crystal	case	theory	remark	result
polar o-Hf<sub>0.75</sub>Zr<sub>0.25</sub>O<sub>2</sub> with 3.12% of the cations replaced by Mg and 1.56% of the O sites left vacant as compensation	stress-free, one quasi-random Hf23Zr8MgO63 cell	r²SCAN+rVV10	not checked against measurements	mean optical dielectric constant 4.74
perovskite cell of 8 KTaO<sub>3</sub> units with 4 of its potassium atoms replaced by sodium	one quasi-random cell, stress-free, space group Pmmm, pseudocubic axes a ≤ b ≤ c, single domain at 0 K and fixed strain	PBEsol	the same calculation in r2SCAN+rVV10 missed its lab check; a very soft mode makes the permittivity uncertain along one axis; functionals give different space groups; the soft mode is very sensitive to the pseudopotentials	mean static relative permittivity 620; total (electronic + ionic) dielectric constant along a 435; zero-frequency dielectric constant for E ∥ b 810; static relative permittivity along the c axis 610